DD-RSH-CAM with spin-orbit coupling run on SbS2 (C2/m) finished: calculated DD-RSH-CAM minimum direct gap minus fundamental gap = 0.68 eV